First-principles data

At the PBE+D3(BJ) level, PtSe4Zr (#10) (at 6 GPa) shows a lattice parameter a of 5.584 angstrom, a b-axis lattice constant of 3.691 angstrom, a lattice constant c of 5.771 angstrom, a crystallographic density D_x of 8.422 g cm⁻³, an avg. NN distance r_NN of 2.572 angstrom and a shortest Se nearest-neighbour distance of 2.518 angstrom. At the PBE+D3(BJ) level, S6Se2SnW3 (#6) (+3% biaxial strain in the (001) plane) shows a lattice parameter a of 6.043 angstrom, a b-axis lattice constant of 3.365 angstrom, a lattice constant c of 11.99 angstrom, a crystallographic density D_x of 6.950 g cm⁻³, an avg. NN distance r_NN of 2.467 angstrom and a shortest S nearest-neighbour distance of 2.387 angstrom. At the PBEsol level, Cl4CrCs2 (#139) (-1% biaxial strain in the (001) plane) shows a lattice parameter a of 4.983 angstrom, a lattice constant c of 16.57 angstrom, a crystallographic density D_x of 3.710 g cm⁻³, an avg. NN distance r_NN of 2.731 angstrom, a shortest Cr nearest-neighbour distance of 2.420 angstrom and a largest Cr–ligand distance in the first coordination shell of 2.492 angstrom. As measured, unstrained Cl4CrCs2 (tetragonal, I4/mmm) has a = 5.215, c = 16.46 Å. According to LDA, O5Ta2 (#25) (-1.6% biaxial strain in the (001) plane) has a lattice parameter a of 3.752 angstrom, a b-axis lattice constant of 7.127 angstrom, a lattice constant c of 6.227 angstrom, a crystallographic density D_x of 8.813 g cm⁻³, an avg. NN distance r_NN of 1.912 angstrom and a shortest Ta nearest-neighbour distance of 1.893 angstrom. As measured, unstrained O5Ta2 (phase not stated) has a density of 8.2 g/cm³ (printed as specific gravity). At the LDA level, Hf2O9Pb3Zr (#123) (at 5 GPa) shows a lattice parameter a of 4.056 angstrom, a lattice constant c of 12.17 angstrom, a crystallographic density D_x of 10.07 g cm⁻³, an avg. NN distance r_NN of 2.192 angstrom, a shortest Zr nearest-neighbour distance of 2.028 angstrom and a largest Zr–ligand distance in the first coordination shell of 2.046 angstrom. At the r2SCAN level, CGe (#156) shows a lattice parameter a of 3.226 angstrom, a lattice constant c of 13.21 angstrom, a crystallographic density D_x of 5.902 g cm⁻³, an avg. NN distance r_NN of 1.976 angstrom, a shortest Ge nearest-neighbour distance of 1.976 angstrom and a largest Ge–ligand distance in the first coordination shell of 1.986 angstrom. According to r2SCAN, HfO4Sn (#109) (at 15 GPa) has a lattice parameter a of 6.618 angstrom, a lattice constant c of 6.348 angstrom, a crystallographic density D_x of 8.628 g cm⁻³, an avg. NN distance r_NN of 2.014 angstrom and an avg. NN distance at the Sn site (6 neighbors) of 2.032 angstrom. According to PBE, ZrNbN2 (P-6m2) has a lattice parameter a of 3.070 angstrom, a lattice constant c of 5.572 angstrom, a crystallographic density D_x of 7.748 g cm⁻³, an avg. NN distance r_NN of 2.236 angstrom, a shortest Zr nearest-neighbour distance of 2.292 angstrom and a largest Zr–ligand distance in the first coordination shell of 2.292 angstrom. At the PBEsol level, Ge5N8Si (#6) (+1% uniaxial strain along [010]) shows a lattice parameter a of 7.955 angstrom, a b-axis lattice constant of 3.085 angstrom, a lattice constant c of 7.973 angstrom, a crystallographic density D_x of 4.926 g cm⁻³, an avg. NN distance r_NN of 1.811 angstrom and a shortest N nearest-neighbour distance of 1.738 angstrom. According to r2SCAN, I2Sr (#225) has a lattice parameter a of 8.044 angstrom, a crystallographic density D_x of 4.358 g cm⁻³, an avg. NN distance r_NN of 3.483 angstrom, a shortest I nearest-neighbour distance of 3.483 angstrom and a largest I–ligand distance in the first coordination shell of 3.483 angstrom. In the lab, I2Sr (Pbca) shows a density of 4549 kg/m³ (298 K). At the PBEsol level, Al2Mg3N4 (#15) (-2.25% biaxial strain in the (010) plane) shows a lattice parameter a of 9.638 angstrom, a b-axis lattice constant of 7.423 angstrom, a lattice constant c of 5.307 angstrom, a crystallographic density D_x of 3.200 g cm⁻³, an avg. NN distance r_NN of 1.963 angstrom and a shortest N nearest-neighbour distance of 1.849 angstrom. Experiment gives unstrained Al2Mg3N4 (hexagonal) a density of 3.05 g/cm³. According to r2SCAN, RhRu2 (#63) (-2% biaxial strain in the (100) plane) has a lattice parameter a of 8.241 angstrom, a b-axis lattice constant of 4.594 angstrom, a lattice constant c of 4.201 angstrom, a crystallographic density D_x of 12.74 g cm⁻³, an avg. NN distance r_NN of 2.607 angstrom and a shortest Rh nearest-neighbour distance of 2.614 angstrom.